Simulation summary

Compound & Symmetry & System & Theory & Remark & Result \\
\hline
amorphous SiO2 surface bearing 4.1 OH per square nanometre & - & etch step (*O)3SiF + HF(g) → (*O)2SiF2 + *OH (HF breaking the Si-O back bond, with a neighbouring group of the surface as the proton's relay), at a site where one Si atom starts bonded to F at 1.59, O at 1.60, O at 1.63, O at 1.63 Å, 1.45 nm² cell & ωB97M-V//r²SCAN+rVV10 with a CCSD(T) cluster correction & not checked against measurements; one patch of a glass that a learned potential made; one site of one small amorphous model; the reference surface relaxed to a lower form; the surface is metastable, as it has a lower form & initial-state adsorption energy E_ads (negative values indicate binding) -0.61 eV; reaction energy referenced to the separated reactants -1.44 eV \\
Ru(0001) (clean surface) & - & reaction C4H10N* + H2O → BuNH2 + OH* at a full inhibitor layer of butylamine (bound by BuNH2 → C4H10N* + ½ H2; 2.5 per nm²), 1.57 nm² cell, gas at 10 Pa & transition-state theory on r²SCAN+rVV10 & this method missed its lab check on layers' densities and losses; a higher saddle may lie on the way & Arrhenius activation energy of the reaction from the adsorbed state at 250 °C 0.71 eV; log10(ν / s⁻¹) of the reaction out of the adsorbed state at 250 °C 11.3; log10[k(250 °C)/s⁻¹] for the adsorbed precursor state reacting 4.4; log10 of the reverse rate constant in s⁻¹ at 250 °C 2.1; log10 of the reaction probability at 250 °C -5.1 \\
amorphous InGaZnO4 with a low mass density of 5.24 g cm⁻³ & - & O atom (bonded to 2 Ga and 1 Zn at 1.84 to 1.89 Å), defect-free, quenched sample 4 & HSE06 on r²SCAN geometries & such values missed their lab check; a learned potential made the glass & C_Q(¹⁷O) 5.21 MHz \\
sinoite (disilicon dinitride oxide) & - & complex of a N-on-O antisite defect and a N-on-O antisite defect (N_{O}–N_{O}), charge +2, C1 but nearly Cs symmetry, local vibrational mode: the 2nd highest of 2, in a phonon gap & r²SCAN & its lab check passed, but had no case like this & harmonic vibrational frequency 843 cm⁻¹; harmonic frequency with ¹⁵N substituted for ¹⁴N at both N atoms of the defect 817 cm⁻¹ \\
reaction Hf(cyclo[CCHCHCHCH])* → Hf* + cyclo[CCHCHCHCH]* on Hf/N-terminated HfN(100) & - & - & rev-vdW-DF2 & this method puts whole depositions too far uphill; the program warned about an electronic state & reaction energy at infinite separation of the adsorbed species 1.50 eV \\
SiCl3F* → SiCl3* + F* on Ru/Si-terminated RuSi(110) with the CsCl structure & - & - & rev-vdW-DF2 & not checked against measurements & reaction energy at infinite separation of the adsorbed species -0.66 eV \\
4H-carborundum & - & carbon divacancy (v_{C}–v_{C}), 4H polytype, charge -1, spin 1/2, on the quasi-cubic site of C and the quasi-cubic site of C, about C1 symmetry, nucleus: Si with 3 C at 1.87 to 1.93 Å, 3.12 Å from the atom with the most spin & DD-PBE0 on HSE06 geometries & - & spin density integrated over the atom's Voronoi cell 0.106 electrons \\
gas-phase bond fission of TiBr2 yielding TiBr + Br & - & - & r²SCAN-D4//ωB97X-D3(BJ) & not checked against measurements & D_0 4.37 eV \\
hydroxylated (-111) surface of monoclinic HfO2 with 2.3 terminal OH/nm² and 2.3 bridging OH/nm² & - & band of the bend of OH bonded to two Hf (the 3rd highest in wavenumber of 4 such; one mode per cell) at the reacting site after the step O-H* + SiMe3(NMe2) → O-SiMe3* + HNMe2, 1.3 nm² cell & rev-vdW-DF2 & not checked against measurements; the product may have lower forms & absolute IR intensity A per cell (E-field perpendicular to the surface) 2.3 km/mol \\
diamond(111), with one H on each top C atom & - & gain peak (mostly the symmetric C-H stretch of CH3 bonded to Si) in the infrared difference spectrum (after less before, reacting groups only, field normal to the surface, 20 cm-1 line width) of the step C-H* + SiMe3(NMe2) → C-SiMe3* + HNMe2, 0.9 nm² cell & r²SCAN+rVV10 & the product may have lower forms & harmonic frequency 3004 cm⁻¹ \\
amorphous oxide of In and Zn in the atomic ratio 1:5 & - & O atom (bonded to 1 In and 3 Zn; 3.59 Å from the defect) at interstitial H (charge +1; as a hydroxyl; nearest metals Zn at 2.4 Å, In at 2.8 Å, Zn at 2.8 Å, Zn at 2.8 Å and In at 2.9 Å) & r²SCAN & not checked against measurements; a learned potential made the glass; includes a lasting rearrangement of the glass; without the cell's charged background, about 0.2 eV higher per unit of positive charge; with the core hole its sign may differ & initial-state O 1s core-level binding energy shift relative to the O average in the defect-free film -0.39 eV; initial-state O 1s core-level binding energy shift relative to the same atom in the defect-free structure -0.16 eV \\
a-InGaZnO (In:Ga:Zn = 1:1:4) & - & O atom (neighbours Ga at 1.83 Å (which has 3 O), Zn at 1.99 Å (5 O), Zn at 2.07 Å (4 O), Zn at 2.14 Å (5 O); 2.78 Å from the defect) at interstitial H (charge -1; as H on metal; nearest metals Ga at 1.6 Å, Zn at 2.6 Å, Zn at 2.9 Å, Zn at 3.0 Å and Zn at 3.0 Å) & r²SCAN ΔSCF & not checked against measurements; a learned potential made the glass; usually not the lowest form at this charge; without the cell's charged background, about 0.2 eV higher per unit of positive charge & O 1s core-level binding energy shift relative to the O average in the defect-free film -0.31 eV \\
Rh (metallic rhodium) & Fm-3m, cubic & suspended (110)-oriented film, 0.67 nm in thickness,, 5 atomic layers & PBEsol on rescaled r²SCAN geometries & not checked against measurements & energy ΔE above the bulk crystalline phase (T = 0 K) 0.717 eV/atom; excess energy per unit nominal surface area at 0 K 2.84 J m-2 \\
AlN(10-10) (clean surface) & - & surface N atom (bonded to 3 Al, and to C of the adsorbate; level with the adsorbate-free surface's top heavy atom) beside intact adsorbed HCOOH, coverage 1.08 per nm² & r²SCAN ΔSCF on r²SCAN+rVV10 geometries & its lab check passed, but had no case like this; at best metastable, as a reacted form is lower & N 1s core-electron binding energy (CEBE) from the adsorbate-free substrate's vacuum level on a scale anchored to one measured line 401.61 eV; XPS chemical shift of N 1s from the substrate component 0.50 eV; N 1s CLS in the initial-state approximation, relative to the substrate peak 0.00 eV; final-state term of ΔEB(N 1s) relative to the substrate peak 0.50 eV \\
H-terminated Si(110) (one H per surface Si atom) & - & etch step (*Si)(*SiH)SiF2 → the surface without it + SiF2(g) (SiF2 leaving; once the site has reacted with 1 HF), 1.25 nm² cell & HSE06-D3(BJ)//r²SCAN+rVV10 with a ωB97M-V cluster correction & r2SCAN+rVV10 missed its lab check on barriers & reaction barrier 2.30 eV; ΔE‡_rev (adsorbed products → TS) 0.91 eV \\
Ca2MgPt2 & Immm, orthorhombic & (010) top surface, current along [100], single crystal with fully diffuse surfaces & r²SCAN + a Boltzmann size-effect model & not checked against measurements; its bulk resistivity comes from a calculation that missed its lab check & resistivity of a 5 nm wide square wire at 295 K 29.0 uOhm cm; resistivity of a 10 nm wide square wire at 295 K 18.5 uOhm cm; resistivity of a 20 nm wide square wire at 295 K 13.1 uOhm cm \\
reaction MoHCp(CO)3(g) + 5 H2O(g) → Mo(s) + 8 CO(g) + 8 H2(g) & - & - & RPBE//rev-vdW-DF2 & this method missed its lab check, putting depositions too far uphill & reaction energy (electronic) 9.56 eV; Gibbs reaction energy at 200 °C, all gases at 1 bar each 1.36 eV; Gibbs reaction energy at 300 °C, all gases at 1 bar each 0.02 eV; Gibbs reaction energy at 400 °C, all gases at 1 bar each -1.33 eV \\
HF-aided breaking of the Si-Si bond by H2O under aqueous conditions in silicon modeled as the cluster Si(SiH3)F2-SiH3 & - & 3 further explicit waters, etchant at 1 mol/L, associative path & PBE0-D3(BJ)/SMD//B3LYP-D4 & this method missed its lab check & relative Gibbs energy of the post-reaction complex (25 °C, separated reactants as zero) -77.5 kJ/mol \\
cubic Y2O3 & Ia-3 & interstitial H, charge 0, spin 1/2, about C3 symmetry, nucleus: Y with 6 O at 2.25 to 2.33 Å, 4.2 Å from the atom with the most spin, mean of 3 alike & HSE06 & this charge is never the stable one; the isotropic part lacks core polarization & isotropic part of the ⁸⁹Y hyperfine tensor -0.33 MHz; axial component b of the ⁸⁹Y hyperfine tensor (where A∥ = a + 2b) -0.12 MHz \\
polar orthorhombic ZrO2 containing Ge on 3.12% of cation sites and uncompensated V_O on 1.56% of O sites & - & stress-free, one quasi-random Zr31GeO63 cell & r²SCAN+rVV10 & - & effective number of nearest neighbors of Ge 3.4; d_mean(Ge), bond length 2.013 Å; effective number of nearest neighbors of Zr 6.7; d_mean(Zr), bond length 2.143 Å; effective number of nearest neighbors of O 3.4; d_mean(O), bond length 2.139 Å \\
B2 LuCd & - & r2SCAN structure & r²SCAN + spin-orbit coupling + Boltzmann transport with a constant mean free path & not checked against measurements & orbital magnetoresistance with the field perpendicular to the current (three-axis average, field × mean free path = 100 T nm) 1.0 %; orbital magnetoresistance with the field perpendicular to the current (three-axis average, field × mean free path = 1000 T nm) 23 %; three-axis-averaged longitudinal orbital magnetoresistance at Bλ = 100 T·nm 0.12 %; three-axis-averaged longitudinal orbital magnetoresistance at Bλ = 1000 T·nm 3.7 % \\
a-InGaZnO (In:Ga:Zn = 3:1:1) & - & In atom (bonded to 5 O; 3.97 Å from the defect) at interstitial H (charge -1; as a hydroxyl; nearest metals Zn at 2.3 Å, Zn at 2.4 Å, Ga at 2.5 Å, Ga at 2.6 Å and In at 2.6 Å) & HSE06 on r²SCAN geometries & such values missed their lab check, which had only other elements; a learned potential made the glass; it may ionize in a larger cell; metals trap two of the electrons, and in HSE06 such forms are almost never as stable as charge +1 & C_Q (e²qQ/h) of ¹¹⁵In -110 MHz \\
bilayer of a-Al2O3 on top of a-InGaZnO4 & - & added Sn atom (bonded to 5 O at 1.97 to 2.11 Å; 1.0 Å into the amorphous InGaZnO4 from the interface) at Sn on Ga's site with added H (charge +2; 0.5 Å into the amorphous InGaZnO4 from the interface) in a stack & HSE06 & one small model of the interface; includes a wider rearrangement of the stack; atoms move off their sites & q_Sn (IAO, ground state) 1.78 e \\
Os2Al3 & I4/mmm & Al vacancy, the 4e Al site & r²SCAN + dilute-defect thermodynamics & not checked against measurements & low-T effective defect formation energy, E_f^eff, for the on-stoichiometry crystal 2.55 eV \\